Within r2SCAN+rVV10, a Hf atom (in Cl3Hf; bonded to 3 Cl, and to As of the surface) of the adsorbed product of the step HfCl4 → HfCl3* + Cl* on bare InAs(110) surface (adsorbed at a surface density of 0.64 × 10¹⁴ per cm²) (remark: the product may have lower forms) is found to have a smallest bonded Hf–Cl distance of 2.29 Å, a longest Hf–Cl bond length of 2.34 Å, a Hf–As bond length to the surface of 2.57 Å and a height relative to the topmost heavy atom of the surface before adsorption of 1.6 Å.